Calculated properties

| formula | system | functional | remark | log10 of the site-normalised net rate (s⁻¹) at 150 °C, parallel reactions not considered | log10 of the site-normalised net rate (s⁻¹) at 250 °C, parallel reactions not considered | log10 of the site-normalised net rate (s⁻¹) at 350 °C, parallel reactions not considered | log10 of the site-normalised net rate (s⁻¹) at 450 °C, parallel reactions not considered |
|---|---|---|---|---|---|---|---|
| a-SiO2 with a surface OH coverage of 4.1 per nm² | reaction O-H* + PH2(tBu) → O-PH(tBu)* + H2 (PH2(tBu) = (tert-butyl)phosphine), cell footprint 1.45 nm², gas pressure set to 10 Pa | transition-state theory on HSE06-D3(BJ)//r2SCAN+rVV10 | r2SCAN+rVV10 missed its lab check on sticking probabilities; one patch of a glass that a learned potential made; the slab has a lower form; with estimated vibrations | -24.8 | -20.4 | -17.3 | -15.0 |